{"compound": "LaCuO2", "space_group": "Pa-3", "method": "r2SCAN+U", "theoretical E_gap [eV]": 3.43}
{"compound": "HfOS", "space_group": "P213", "method": "HSE06", "theoretical E_gap [eV]": 4.00}
{"compound": "RaBeSiS4", "space_group": "I222", "method": "r²SCAN", "magnetic moment per atom [μ_B/atom]": 0.00}
{"compound": "Y5Ge6", "space_group": "Cmmm", "system": "(111) facet", "method": "r²SCAN", "E_vac − EF [eV]": 3.76}
{"compound": "Ta2B2As", "space_group": "R-3m", "method": "Meep, on r2SCAN", "polarization extinction ratio (PER) of the wire grid at 193 nm [dB]": 25.6, "193 nm transmittance as a wire-grid polarizer [%]": 33}
{"compound": "NdCuO3", "space_group": "Pnma", "method": "r2SCAN+U", "mass density [g/cc]": 6.92, "signed distance to the hull of all other phases (positive above) [meV atom⁻¹]": 50}
{"compound": "Er3MgHg4", "space_group": "Im-3m", "method": "r²SCAN", "ρ(300 K) for 8 nm × 8 nm wire from r2SCAN [μΩ cm]": 54.2}
{"compound": "SrC3Cl", "space_group": "P21/m", "system": "spin-orbit: if heavy", "method": "r²SCAN", "r2SCAN square-wire resistivity ρ (w = 8 nm, T = 300 K, any SOC correction included) [μΩ cm]": 23.7}
{"compound": "HgCd3GeTe6", "space_group": "C2", "method": "Boltzmann equation in r2SCAN", "wave-like tunneling fraction of the lattice thermal conductivity at 300 K from the Boltzmann transport equation with r2SCAN [%]": 6.63, "ratio of maximum to minimum directional lattice thermal conductivity at 300 K from the Boltzmann transport equation with the r2SCAN functional": 1.48, "κ_lat along the lowest-conductivity axis (T = 300 K, BTE, r²SCAN) [W/m·K]": 0.82, "average phonon linewidth-to-frequency ratio at 300 K from the Boltzmann transport equation with r2SCAN [%]": 2.62, "average lattice thermal conductivity at 300 K (r2SCAN) [W/m·K]": 1.07}
{"compound": "CaPd6CdC", "space_group": "P4mm", "method": "r²SCAN", "E_f [eV atom⁻¹]": -0.30}
{"compound": "CaScO2", "space_group": "Fd-3m", "method": "r²SCAN", "magnetic moment per atom [μ_B/atom]": 0.00}
{"compound": "magnesium dihydride", "space_group": "P-3m1", "method": "HSE06", "theoretical E_gap [eV]": 5.12}
{"compound": "SrZn5", "space_group": "P6/mmm", "method": "r²SCAN", "magnetic moment per atom [μ_B/atom]": 0.00}
{"compound": "Sr2Sn2V4WMoO22", "space_group": "P1", "method": "r²SCAN", "shear modulus of elasticity [GPa]": 32, "tensile modulus [GPa]": 82}
{"compound": "BaSrGaSbO6", "space_group": "F-43m", "method": "HSE06", "average volume per atom [A^3/atom]": 12.6}
{"compound": "BeWN2", "space_group": "R3m", "system": "temperature: 300, mass of: Be, mass: 2.0", "method": "Boltzmann equation in r2SCAN, with Be's mass set to 2", "Tr(κph)/3 at T = 300 K from the phonon Boltzmann equation at the r2SCAN level, with one atomic species assigned a different mass [W/m·K]": 116.46, "lattice thermal conductivity along the most conductive direction at 300 K (BTE, r2SCAN, atomic mass of one element changed) [W/m·K]": 124.30, "smallest principal component of the lattice thermal conductivity tensor at 300 K from the Boltzmann transport equation with r²SCAN and a modified mass for one element [W/m·K]": 100.79, "lattice thermal conductivity anisotropy κ_max/κ_min at 300 K with one element's mass changed (BTE, r2SCAN)": 1.23, "isotopically pure average lattice thermal conductivity at 300 K (r2SCAN, BTE, one element's mass changed) [W/m·K]": 127.04, "average frequency-normalised phonon broadening at 300 K from Boltzmann transport in r2SCAN with a modified mass for one element [%]": 0.80}
{"compound": "SnBi2Sb2", "space_group": "P3m1", "method": "r2SCAN+rVV10", "average volume per atom [A^3/atom]": 31.4}
{"compound": "Ca2Ge3O8", "space_group": "R-3m", "method": "HSE06", "magnetic moment per atom [μ_B/atom]": 0.00}
{"compound": "La3Mg2P2S2", "space_group": "R-3m", "method": "r2SCAN+rVV10", "bulk modulus K [GPa]": 81}
{"compound": "Rb8AuIn11", "space_group": "R-3c", "system": "temperature: 300", "method": "Boltzmann equation in PBEsol", "average phonon linewidth-to-frequency ratio at 300 K from the Boltzmann transport equation with PBEsol [%]": 9.58}
{"compound": "WFeSi", "space_group": "F-43m", "system": "(100) facet, no spin", "method": "r²SCAN", "remark": "may be polar", "surface energy per unit area [J/m^2]": 3.44}
{"compound": "RbNaMgCl4", "space_group": "Pmc21", "method": "r²SCAN", "magnetic moment per atom [μ_B/atom]": 0.00}
{"compound": "Re7Ir", "space_group": "P-6m2", "system": "wavelength: 633, thickness: 10", "method": "r2SCAN, from the optical spectrum", "conduction-electron plasma energy [eV]": 5.88}
{"compound": "LiFeP", "space_group": "P4/nmm", "method": "GGA-PBEsol", "E_f [eV atom⁻¹]": -0.71}